carbon disulphide [Pnma] was studied in MACE-MPA-0+D3(BJ) (machine-learned potential) (remark: doubtful: it relaxed to a cell whose proportions differ from the given one's by over 8%), where its average volume per atom equals 25.3 Å³ per atom.

Ag7Co2Sn2Sb [P-3m1] (at 12 GPa) was studied in PBEsol, where its density of states within about 0.4 eV of the Fermi energy equals 0.626 states/eV per atom, its degree of spin polarisation around EF equals -15.33 % and its highest spin moment of any atom equals 0.260 Bohr magnetons.

Al4NiCoAg2 [P4mm] (lattice parameters set to Ru2CoNiAl4 values) was studied in PBEsol, where its S-wave velocity of the polycrystalline material equals 3.166 km s⁻¹ and its elastic-constant Debye temperature TD equals 457.5 K.

Within PET-OMat-S (machine-learned potential), Ni10Pd4CoFe [C2/m] (under uniaxial strain of -0.5% in the [010] direction) is found to have an average volume per atom of 12.2 Å³ per atom.

Within LAK, In5SrO8 [F-43m] is found to have a density of states within about 0.4 eV of the Fermi energy of 0.091 states/eV per atom.

Within MS2, GaAl3O4 [C2] (biaxial ε∥ = -1%, (001) plane) is found to have a harmonic mean of the directional hole effective masses of 1.054 mₑ.

Within SevenNet-l3i5 (machine-learned potential), MnFe4Co4Ni [P4mm] is found to have an average volume per atom of 11.2 Å³ per atom.

hafnium trisulfide [P21/m] (under uniaxial strain of -3% in the [100] direction) was studied in LDA, where its electron band mass equals 0.59 mₑ.

SnTl2F2Cl4 [C2/m] (biaxial ε∥ = -1%, (001) plane) was studied in HSE06+BSE, where its Eb^exc of the direct-exciton ground state equals 0.920 eV and its real part of the complex refractive index at 589 nm with excitonic effects equals 2.143.

Within PET-OMat-S+D3(BJ) (machine-learned potential), Hg6TeS5 [P31m] is found to have a lowest zone-center optical phonon frequency (negative if imaginary) of 16.12 cm⁻¹.

Within r2SCAN, Zn6Fe [Fm-3m] (moments aligned ferromagnetically) is found to have a formation energy from the elements of 0.02 eV atom⁻¹.

Within RPA@r²SCAN, Au4W [R-3m] is found to have a formation energy from the elements of 0.20 eV atom⁻¹.

NbMoN2 [P-3m1] was studied in MACE-MPA-0 (machine-learned potential), where its average volume per atom equals 10.5 Å³ per atom.

Ag4RhSc5 [P4/mmm] was studied in PET-OMAD-S (machine-learned potential), where its B0 equals 94 GPa.

Within PET-OMat-S (machine-learned potential), VGaCo3Se8 [R3m] is found to have an average volume per atom of 19.6 Å³ per atom.

Al6Si5 [R-3c] (at 5 GPa) was studied in PET-OMAD-S (machine-learned potential), where its average volume per atom equals 17.9 Å³ per atom.

Within PET-OMat-S (machine-learned potential), Au2Cs4AsSb [Amm2] is found to have a B0 of 14 GPa.

SnAl2BaO6 [P4/mmm] was studied in r2SCAN, where its average volume per atom equals 10.7 Å³ per atom.

Within PET-OMat-S (machine-learned potential), OsRbCsCl4Br2 [I-4m2] is found to have a B0 of 9 GPa.

MgSnS2 [I-42d] was studied in HSE06, where its density equals 3.096 g cm⁻³, its average nearest-neighbor distance equals 2.549 Å, its cell parameter a equals 6.221 Å, its c lattice constant equals 11.48 Å and its mean Sn-site bond distance (CN = 4) equals 2.814 Å.

Ag2CaGeS4 [I-42m] was studied in MN12-SX, where its computed min. direct gap equals 1.481 eV.

Within HSE12s, VPtGa [Cmcm] (-3% uniaxial strain along [010]) is found to have a magnetic moment of 0.00 μB per atom.

Within GAM, Hg4ZnSeTe4 [R3m] (-0.5% uniaxial strain along [0001]) (remark: doubtful: the differences between the cells may be largely numerical noise or rounding) is found to have a total energy per atom referenced to zero strain of 0.170 meV/atom.

InMgF5 [Immm] was studied in PBEsol, where its formation energy from the elements equals -2.88 eV atom⁻¹.

Within PET-MAD-S 1.6+D3(BJ) (machine-learned potential), InGaP2 [R3m] (R3m order with 12% unlike pairs) is found to have an average volume per atom of 22.6 Å³ per atom.

Within PBEsol, HgAsSb [P3m1] (biaxial ε∥ = +2%, (0001) plane) is found to have a mean biaxial stress (tension positive) of 1.203 GPa.

Ga2In2GeO8 [C2/m] (-3% equibiaxial strain in (001), other strain components zero) was studied in PBEsol+D3 (remark: doubtful), where its harmonic mean of the directional hole effective masses equals 5.091 mₑ.

NaNdTa2O6 [Fm-3m] was studied in PBEsol, where its average volume per atom equals 12.6 Å³ per atom.

Within r2SCAN, Sn6AgNi2 [C2/m] is found to have a formation energy from the elements of 0.05 eV atom⁻¹.

ZrPo [P63/mmc] was studied in MS1 (remark: doubtful), where its Fermi-surface average of vF equals 3.829 10⁵ m/s.

Within ωB97X, C4H7BrINSe2 [Cc] (on the lattice of C4H7BrINS2) is found to have a computed bandgap of 7.97 eV.

Within PET-OMat-S (machine-learned potential), Al3In4NAs6 [R3m] is found to have an average volume per atom of 24.9 Å³ per atom.